Computed values

Q: What does HISS give for a nearest-neighbor Ag_Zn–V_O pair in ZnO (zinc(II) oxide) (N↑ − N↓ equivalent to 0 μB at q = +1 and 1 μB at q = 0) (remark: one charge is never the lowest (negative U); such values missed their lab check)?
A: The lattice relaxation energy in charge state +1, starting from the relaxed structure of charge state 0 is 1.20 eV, the Huang–Rhys factor in charge state +1, starting from the geometry of charge state 0 is 89, the ħΩ (charge +1, +1/0 configuration coordinate) is 12 meV, the ħΩ (charge 0, +1/0 configuration coordinate) is 17 meV and the emission FWHM at 0 K for hole capture in charge state 0 is 0.38 eV.